{"formula": "CsPd2P2", "sg": "I4/mmm", "xc": "DFT-r2SCAN", "current spin polarization (I_maj − I_min)/(I_maj + I_min) [%]": 0.00, "smallest principal plasma frequency [eV]": 1.00, "max. eigenvalue of the ωp tensor [eV]": 5.78, "electron mean free path–resistivity product λρ_0 [10⁻¹⁶ Ω m²]": 15.4, "best-axis resistivity scaling figure of merit ρ0 × λ [10⁻¹⁶ Ω m²]": 10.5, "product of bulk resistivity and mean free path along the least favourable axis [10⁻¹⁶ Ω m²]": 325.4}
{"formula": "Bi₃CaO₆", "sg": "No. 148", "xc": "DFT-r2SCAN", "current spin polarization (I_maj − I_min)/(I_maj + I_min) [%]": 0.00, "smallest principal plasma frequency [eV]": 1.05, "max. eigenvalue of the ωp tensor [eV]": 4.48, "electron mean free path–resistivity product λρ_0 [10⁻¹⁶ Ω m²]": 29.2, "best-axis resistivity scaling figure of merit ρ0 × λ [10⁻¹⁶ Ω m²]": 11.2, "product of bulk resistivity and mean free path along the least favourable axis [10⁻¹⁶ Ω m²]": 150.3}
{"formula": "InF₂", "sg": "No. 225", "xc": "r2SCAN+rVV10", "current spin polarization (I_maj − I_min)/(I_maj + I_min) [%]": 0.00, "square root of the Fermi-surface average of v_F² [10⁵ m/s]": 4.38, "smallest principal plasma frequency [eV]": 3.79, "electron mean free path–resistivity product λρ_0 [10⁻¹⁶ Ω m²]": 15.7, "best-axis resistivity scaling figure of merit ρ0 × λ [10⁻¹⁶ Ω m²]": 15.7, "product of bulk resistivity and mean free path along the least favourable axis [10⁻¹⁶ Ω m²]": 15.7}
{"formula": "C15 Ni₂Y", "xc": "DFT-r2SCAN", "current spin polarization (I_maj − I_min)/(I_maj + I_min) [%]": 0.00, "smallest principal plasma frequency [eV]": 2.97, "max. eigenvalue of the ωp tensor [eV]": 2.97, "electron mean free path–resistivity product λρ_0 [10⁻¹⁶ Ω m²]": 22.4, "best-axis resistivity scaling figure of merit ρ0 × λ [10⁻¹⁶ Ω m²]": 22.4, "product of bulk resistivity and mean free path along the least favourable axis [10⁻¹⁶ Ω m²]": 22.4}
{"formula": "NiScH₃", "sg": "No. 63", "xc": "DFT-r2SCAN", "current spin polarization (I_maj − I_min)/(I_maj + I_min) [%]": 17, "smallest principal plasma frequency [eV]": 2.63, "max. eigenvalue of the ωp tensor [eV]": 5.39, "electron mean free path–resistivity product λρ_0 [10⁻¹⁶ Ω m²]": 14.1, "best-axis resistivity scaling figure of merit ρ0 × λ [10⁻¹⁶ Ω m²]": 8.4, "product of bulk resistivity and mean free path along the least favourable axis [10⁻¹⁶ Ω m²]": 29.7}
{"formula": "AlIn₃Cu₂", "sg": "No. 129", "xc": "DFT-r2SCAN", "current spin polarization (I_maj − I_min)/(I_maj + I_min) [%]": 0.00, "smallest principal plasma frequency [eV]": 6.83, "max. eigenvalue of the ωp tensor [eV]": 7.60, "electron mean free path–resistivity product λρ_0 [10⁻¹⁶ Ω m²]": 10.7, "best-axis resistivity scaling figure of merit ρ0 × λ [10⁻¹⁶ Ω m²]": 10.0, "product of bulk resistivity and mean free path along the least favourable axis [10⁻¹⁶ Ω m²]": 12.3}
{"formula": "VRu", "sg": "Pmma", "xc": "DFT-r2SCAN", "current spin polarization (I_maj − I_min)/(I_maj + I_min) [%]": 0.00, "smallest principal plasma frequency [eV]": 1.85, "max. eigenvalue of the ωp tensor [eV]": 3.39, "electron mean free path–resistivity product λρ_0 [10⁻¹⁶ Ω m²]": 22.3, "best-axis resistivity scaling figure of merit ρ0 × λ [10⁻¹⁶ Ω m²]": 14.9, "product of bulk resistivity and mean free path along the least favourable axis [10⁻¹⁶ Ω m²]": 43.3}
{"formula": "Bi₂O₃F", "sg": "No. 224", "xc": "r2SCAN+rVV10", "current spin polarization (I_maj − I_min)/(I_maj + I_min) [%]": -65, "square root of the Fermi-surface average of v_F² [10⁵ m/s]": 2.20, "smallest principal plasma frequency [eV]": 1.88, "electron mean free path–resistivity product λρ_0 [10⁻¹⁶ Ω m²]": 30.9, "best-axis resistivity scaling figure of merit ρ0 × λ [10⁻¹⁶ Ω m²]": 30.9, "product of bulk resistivity and mean free path along the least favourable axis [10⁻¹⁶ Ω m²]": 30.9}
{"formula": "BiSb", "sg": "No. 107", "xc": "r2SCAN+rVV10", "current spin polarization (I_maj − I_min)/(I_maj + I_min) [%]": 0.00, "square root of the Fermi-surface average of v_F² [10⁵ m/s]": 7.16, "smallest principal plasma frequency [eV]": 0.48, "electron mean free path–resistivity product λρ_0 [10⁻¹⁶ Ω m²]": 139.5, "best-axis resistivity scaling figure of merit ρ0 × λ [10⁻¹⁶ Ω m²]": 97.6, "product of bulk resistivity and mean free path along the least favourable axis [10⁻¹⁶ Ω m²]": 990.4}
{"formula": "WC-type HfS", "xc": "DFT-r2SCAN", "current spin polarization (I_maj − I_min)/(I_maj + I_min) [%]": 0.00, "smallest principal plasma frequency [eV]": 0.93, "max. eigenvalue of the ωp tensor [eV]": 1.19, "electron mean free path–resistivity product λρ_0 [10⁻¹⁶ Ω m²]": 201.3, "best-axis resistivity scaling figure of merit ρ0 × λ [10⁻¹⁶ Ω m²]": 179.5, "product of bulk resistivity and mean free path along the least favourable axis [10⁻¹⁶ Ω m²]": 214.4}
{"formula": "ScYTe₂", "sg": "No. 164", "xc": "DFT-r2SCAN", "current spin polarization (I_maj − I_min)/(I_maj + I_min) [%]": 0.00, "smallest principal plasma frequency [eV]": 2.83, "max. eigenvalue of the ωp tensor [eV]": 3.71, "electron mean free path–resistivity product λρ_0 [10⁻¹⁶ Ω m²]": 21.3, "best-axis resistivity scaling figure of merit ρ0 × λ [10⁻¹⁶ Ω m²]": 15.8, "product of bulk resistivity and mean free path along the least favourable axis [10⁻¹⁶ Ω m²]": 25.9}
{"formula": "Lu₂PSe", "sg": "No. 123", "xc": "r2SCAN+rVV10", "current spin polarization (I_maj − I_min)/(I_maj + I_min) [%]": 0.00, "square root of the Fermi-surface average of v_F² [10⁵ m/s]": 9.30, "smallest principal plasma frequency [eV]": 5.30, "electron mean free path–resistivity product λρ_0 [10⁻¹⁶ Ω m²]": 16.3, "best-axis resistivity scaling figure of merit ρ0 × λ [10⁻¹⁶ Ω m²]": 16.1, "product of bulk resistivity and mean free path along the least favourable axis [10⁻¹⁶ Ω m²]": 16.4}
{"formula": "Cd₃Hg₄Mg", "sg": "No. 139", "xc": "DFT-r2SCAN", "current spin polarization (I_maj − I_min)/(I_maj + I_min) [%]": 0.00, "smallest principal plasma frequency [eV]": 7.79, "max. eigenvalue of the ωp tensor [eV]": 8.56, "electron mean free path–resistivity product λρ_0 [10⁻¹⁶ Ω m²]": 10.4, "best-axis resistivity scaling figure of merit ρ0 × λ [10⁻¹⁶ Ω m²]": 9.2, "product of bulk resistivity and mean free path along the least favourable axis [10⁻¹⁶ Ω m²]": 11.2}
{"formula": "AlB₂", "sg": "No. 141", "xc": "DFT-r2SCAN", "current spin polarization (I_maj − I_min)/(I_maj + I_min) [%]": 0.00, "smallest principal plasma frequency [eV]": 7.06, "max. eigenvalue of the ωp tensor [eV]": 8.22, "electron mean free path–resistivity product λρ_0 [10⁻¹⁶ Ω m²]": 9.9, "best-axis resistivity scaling figure of merit ρ0 × λ [10⁻¹⁶ Ω m²]": 8.9, "product of bulk resistivity and mean free path along the least favourable axis [10⁻¹⁶ Ω m²]": 12.5}
{"formula": "MoNCl", "sg": "Pmmn", "xc": "DFT-r2SCAN", "current spin polarization (I_maj − I_min)/(I_maj + I_min) [%]": 0.00, "smallest principal plasma frequency [eV]": 0.10, "max. eigenvalue of the ωp tensor [eV]": 6.30, "electron mean free path–resistivity product λρ_0 [10⁻¹⁶ Ω m²]": 24.3, "best-axis resistivity scaling figure of merit ρ0 × λ [10⁻¹⁶ Ω m²]": 8.6, "square root of the Fermi-surface average of v_F² [10⁵ m/s]": 6.51}
{"formula": "AgTe₂", "sg": "No. 164", "xc": "DFT-r2SCAN", "current spin polarization (I_maj − I_min)/(I_maj + I_min) [%]": 0.00, "smallest principal plasma frequency [eV]": 6.40, "max. eigenvalue of the ωp tensor [eV]": 7.71, "electron mean free path–resistivity product λρ_0 [10⁻¹⁶ Ω m²]": 11.2, "best-axis resistivity scaling figure of merit ρ0 × λ [10⁻¹⁶ Ω m²]": 9.4, "product of bulk resistivity and mean free path along the least favourable axis [10⁻¹⁶ Ω m²]": 12.5}
{"formula": "Sc2GeTe", "sg": "R-3m", "xc": "DFT-r2SCAN", "current spin polarization (I_maj − I_min)/(I_maj + I_min) [%]": 0.00, "smallest principal plasma frequency [eV]": 2.07, "max. eigenvalue of the ωp tensor [eV]": 2.23, "electron mean free path–resistivity product λρ_0 [10⁻¹⁶ Ω m²]": 60.0, "best-axis resistivity scaling figure of merit ρ0 × λ [10⁻¹⁶ Ω m²]": 57.7, "product of bulk resistivity and mean free path along the least favourable axis [10⁻¹⁶ Ω m²]": 65.3}
{"formula": "Nb₂O₃F₃", "sg": "No. 166", "xc": "r2SCAN+rVV10", "current spin polarization (I_maj − I_min)/(I_maj + I_min) [%]": 0.00, "square root of the Fermi-surface average of v_F² [10⁵ m/s]": 4.74, "smallest principal plasma frequency [eV]": 2.85, "electron mean free path–resistivity product λρ_0 [10⁻¹⁶ Ω m²]": 19.7, "best-axis resistivity scaling figure of merit ρ0 × λ [10⁻¹⁶ Ω m²]": 17.6, "product of bulk resistivity and mean free path along the least favourable axis [10⁻¹⁶ Ω m²]": 25.8}
{"formula": "CsCl-type ZnZr", "xc": "DFT-r2SCAN", "current spin polarization (I_maj − I_min)/(I_maj + I_min) [%]": 0.00, "smallest principal plasma frequency [eV]": 1.90, "max. eigenvalue of the ωp tensor [eV]": 1.90, "electron mean free path–resistivity product λρ_0 [10⁻¹⁶ Ω m²]": 57.7, "best-axis resistivity scaling figure of merit ρ0 × λ [10⁻¹⁶ Ω m²]": 57.7, "product of bulk resistivity and mean free path along the least favourable axis [10⁻¹⁶ Ω m²]": 57.7}
{"formula": "Al₄Ga₃Zn", "sg": "No. 123", "xc": "DFT-r2SCAN", "current spin polarization (I_maj − I_min)/(I_maj + I_min) [%]": 0.00, "smallest principal plasma frequency [eV]": 11.57, "max. eigenvalue of the ωp tensor [eV]": 12.04, "electron mean free path–resistivity product λρ_0 [10⁻¹⁶ Ω m²]": 5.7, "best-axis resistivity scaling figure of merit ρ0 × λ [10⁻¹⁶ Ω m²]": 5.6, "product of bulk resistivity and mean free path along the least favourable axis [10⁻¹⁶ Ω m²]": 5.9}
{"formula": "Bi₂Mg₂Li", "sg": "No. 12", "xc": "r2SCAN+rVV10", "current spin polarization (I_maj − I_min)/(I_maj + I_min) [%]": 0.00, "square root of the Fermi-surface average of v_F² [10⁵ m/s]": 12.52, "smallest principal plasma frequency [eV]": 0.81, "electron mean free path–resistivity product λρ_0 [10⁻¹⁶ Ω m²]": 33.4, "best-axis resistivity scaling figure of merit ρ0 × λ [10⁻¹⁶ Ω m²]": 11.4, "product of bulk resistivity and mean free path along the least favourable axis [10⁻¹⁶ Ω m²]": 945.3}
{"formula": "Al₄Cu", "sg": "No. 139", "xc": "DFT-r2SCAN", "current spin polarization (I_maj − I_min)/(I_maj + I_min) [%]": 0.00, "smallest principal plasma frequency [eV]": 8.23, "max. eigenvalue of the ωp tensor [eV]": 9.72, "electron mean free path–resistivity product λρ_0 [10⁻¹⁶ Ω m²]": 7.4, "best-axis resistivity scaling figure of merit ρ0 × λ [10⁻¹⁶ Ω m²]": 6.9, "product of bulk resistivity and mean free path along the least favourable axis [10⁻¹⁶ Ω m²]": 8.6}
{"formula": "HfGeSi", "sg": "Cmcm", "xc": "r2SCAN+rVV10", "current spin polarization (I_maj − I_min)/(I_maj + I_min) [%]": 0.00, "square root of the Fermi-surface average of v_F² [10⁵ m/s]": 6.05, "smallest principal plasma frequency [eV]": 2.17, "electron mean free path–resistivity product λρ_0 [10⁻¹⁶ Ω m²]": 26.8, "best-axis resistivity scaling figure of merit ρ0 × λ [10⁻¹⁶ Ω m²]": 21.1, "product of bulk resistivity and mean free path along the least favourable axis [10⁻¹⁶ Ω m²]": 56.3}
{"formula": "Bi2OF3", "sg": "Pn-3m", "xc": "r2SCAN+rVV10", "current spin polarization (I_maj − I_min)/(I_maj + I_min) [%]": 0.00, "square root of the Fermi-surface average of v_F² [10⁵ m/s]": 4.30, "smallest principal plasma frequency [eV]": 3.15, "electron mean free path–resistivity product λρ_0 [10⁻¹⁶ Ω m²]": 22.1, "best-axis resistivity scaling figure of merit ρ0 × λ [10⁻¹⁶ Ω m²]": 22.1, "product of bulk resistivity and mean free path along the least favourable axis [10⁻¹⁶ Ω m²]": 22.1}
{"formula": "AgTe₃", "sg": "No. 166", "xc": "r2SCAN+rVV10", "current spin polarization (I_maj − I_min)/(I_maj + I_min) [%]": 0.00, "square root of the Fermi-surface average of v_F² [10⁵ m/s]": 9.44, "smallest principal plasma frequency [eV]": 6.16, "electron mean free path–resistivity product λρ_0 [10⁻¹⁶ Ω m²]": 10.9, "best-axis resistivity scaling figure of merit ρ0 × λ [10⁻¹⁶ Ω m²]": 8.3, "product of bulk resistivity and mean free path along the least favourable axis [10⁻¹⁶ Ω m²]": 12.9}
{"formula": "beta-Pt₂Si", "xc": "DFT-r2SCAN", "current spin polarization (I_maj − I_min)/(I_maj + I_min) [%]": 0.00, "smallest principal plasma frequency [eV]": 3.63, "max. eigenvalue of the ωp tensor [eV]": 4.54, "electron mean free path–resistivity product λρ_0 [10⁻¹⁶ Ω m²]": 22.5, "best-axis resistivity scaling figure of merit ρ0 × λ [10⁻¹⁶ Ω m²]": 16.7, "product of bulk resistivity and mean free path along the least favourable axis [10⁻¹⁶ Ω m²]": 27.3}
{"formula": "Pd₈Lu₃Sb₄", "sg": "No. 225", "xc": "DFT-r2SCAN", "current spin polarization (I_maj − I_min)/(I_maj + I_min) [%]": 0.00, "smallest principal plasma frequency [eV]": 2.64, "max. eigenvalue of the ωp tensor [eV]": 2.64, "electron mean free path–resistivity product λρ_0 [10⁻¹⁶ Ω m²]": 25.6, "best-axis resistivity scaling figure of merit ρ0 × λ [10⁻¹⁶ Ω m²]": 25.6, "product of bulk resistivity and mean free path along the least favourable axis [10⁻¹⁶ Ω m²]": 25.6}
{"formula": "AuCa₄Te₃", "sg": "No. 221", "xc": "DFT-r2SCAN", "current spin polarization (I_maj − I_min)/(I_maj + I_min) [%]": 89, "smallest principal plasma frequency [eV]": 1.76, "max. eigenvalue of the ωp tensor [eV]": 1.76, "electron mean free path–resistivity product λρ_0 [10⁻¹⁶ Ω m²]": 53.1, "best-axis resistivity scaling figure of merit ρ0 × λ [10⁻¹⁶ Ω m²]": 53.1, "product of bulk resistivity and mean free path along the least favourable axis [10⁻¹⁶ Ω m²]": 53.1}
{"formula": "NbS₂", "sg": "No. 166", "xc": "DFT-r2SCAN", "current spin polarization (I_maj − I_min)/(I_maj + I_min) [%]": 0.00, "smallest principal plasma frequency [eV]": 1.59, "max. eigenvalue of the ωp tensor [eV]": 5.20, "electron mean free path–resistivity product λρ_0 [10⁻¹⁶ Ω m²]": 13.5, "best-axis resistivity scaling figure of merit ρ0 × λ [10⁻¹⁶ Ω m²]": 9.6, "product of bulk resistivity and mean free path along the least favourable axis [10⁻¹⁶ Ω m²]": 66.4}
{"formula": "BiTlSe₂", "sg": "No. 123", "xc": "r2SCAN+rVV10", "current spin polarization (I_maj − I_min)/(I_maj + I_min) [%]": 0.00, "square root of the Fermi-surface average of v_F² [10⁵ m/s]": 8.15, "smallest principal plasma frequency [eV]": 3.57, "electron mean free path–resistivity product λρ_0 [10⁻¹⁶ Ω m²]": 30.9, "best-axis resistivity scaling figure of merit ρ0 × λ [10⁻¹⁶ Ω m²]": 25.4, "product of bulk resistivity and mean free path along the least favourable axis [10⁻¹⁶ Ω m²]": 34.7}
{"formula": "AcMg2Bi2", "sg": "P-3m1", "xc": "r2SCAN+rVV10", "current spin polarization (I_maj − I_min)/(I_maj + I_min) [%]": 0.00, "square root of the Fermi-surface average of v_F² [10⁵ m/s]": 6.16, "smallest principal plasma frequency [eV]": 1.29, "electron mean free path–resistivity product λρ_0 [10⁻¹⁶ Ω m²]": 24.3, "best-axis resistivity scaling figure of merit ρ0 × λ [10⁻¹⁶ Ω m²]": 17.1, "product of bulk resistivity and mean free path along the least favourable axis [10⁻¹⁶ Ω m²]": 155.6}
{"formula": "Sn₂NaAs₂", "sg": "No. 166", "xc": "DFT-r2SCAN", "current spin polarization (I_maj − I_min)/(I_maj + I_min) [%]": 0.00, "smallest principal plasma frequency [eV]": 1.93, "max. eigenvalue of the ωp tensor [eV]": 2.99, "electron mean free path–resistivity product λρ_0 [10⁻¹⁶ Ω m²]": 34.6, "best-axis resistivity scaling figure of merit ρ0 × λ [10⁻¹⁶ Ω m²]": 29.0, "product of bulk resistivity and mean free path along the least favourable axis [10⁻¹⁶ Ω m²]": 55.9}